Er2RuIn(100) surface (P4/mmm, tetragonal), terminated by 2 Er over RuIn and, on the other side, terminated by RuIn over 2 Er
functional: r²SCAN
mean surface excess energy per unit area: 1.69 J/m2
mean tensile surface stress τ (in-plane average): 0.8 N/m

YIr3B2 (P6/mmm), (10-11) surface, ending in half a plane of Ir over B
functional: r²SCAN
isotropic part of the surface stress tensor (positive for tension): -0.1 N/m

Y0.75Lu0.25VO3 (Pnma, orthorhombic), random solid solution
functional: r2SCAN+U
site-averaged size of the atomic-sphere spin moment on vanadium: 1.52 Bohr magnetons

2H-CuScO2(10-10) surface, terminated by CuO2 over 2 Sc
functional: r²SCAN
offset of occupied surface levels above the VB edge: 0.19 eV
isotropic part of the surface stress tensor (positive for tension): 0.6 N/m

NaPbB5O9 (P2_1/c, monoclinic), B vacancy defect, 4e site (0.41, 0.56, 0.13)
functional: HSE06
(+2/+1) double donor level above the valence band: 0.22 eV
(+2/+1) double donor level below the conduction band: 5.72 eV
(+1/0) donor level above the valence band: 2.16 eV
(+1/0) donor level below the conduction band: 3.79 eV
(0/-1) acceptor level above the valence band: 2.24 eV
(0/-1) acceptor level below the conduction band: 3.71 eV

monoclinic HfO2, defect pair of a Ta atom occupying a Hf lattice site and a S atom occupying an O lattice site
functional: HSE06
remark: some electrons of S_O–Ta_Hf(-2) may be the host's own; a level of S_O–Ta_Hf may be missing; shallow levels aren't counted
minimum stable charge: -2 e

tetragonal U3Si
functional: r²SCAN
DOS at the Fermi level (SOC included): 1.72 per eV per atom

BaGa2Si2O8 (C2/c, monoclinic), Al atom occupying a Si lattice site, 8f site at (0.14, 0.07, 0.9), most favorable growth conditions for the defect
functional: r2SCAN with HSE06 band edges
remark: further charges may be stable
energy of defect formation with the Fermi level at the gap centre: 0.98 eV

ordered CuAlSe0.5S1.5 (C2, monoclinic), Cr atom occupying a Cu lattice site
functional: r2SCAN with HSE06 band edges
(+1/0) donor level above the valence band: 1.08 eV
(+1/0) donor level below the conduction band: 1.77 eV
(0/-1) acceptor level above the valence band: 2.76 eV
(0/-1) acceptor level below the conduction band: 0.09 eV

RhSF (P3m1), Cl on S's site
functional: r2SCAN+rVV10 with HSE06 band edges
emission FWHM at 300 K for hole capture in charge state 0: 0.41 eV

Cu2MgGeTe4 (I-42m, tetragonal), Cr atom occupying a Mg lattice site, defect formation energy minimized over growth conditions
functional: r2SCAN+rVV10 with HSE06 band edges
remark: further charges may be stable
energy of defect formation with the Fermi level at the gap centre: 0.90 eV

TmP5(10-1) surface (P2_1/m, monoclinic), terminated by 2 P over TmP2
functional: r²SCAN
vacuum work function: 5.02 eV